Calculated properties

K$_{3}$GdI$_{3}$Br$_{3}$ [R3]; r²SCAN+rVV10; modulus of rigidity 4 GPa; Young's modulus E 11 GPa
Cr3N2 [R-3c]; r²SCAN; modulus of rigidity 116 GPa; Young's modulus E 288 GPa
Cu$_{16}$FeIn$_{7}$O$_{32}$ [C2]; r²SCAN+U; modulus of rigidity 69 GPa; Young's modulus E 182 GPa
Zn2TiO4 [Pnma]; r²SCAN; modulus of rigidity 27 GPa; Young's modulus E 71 GPa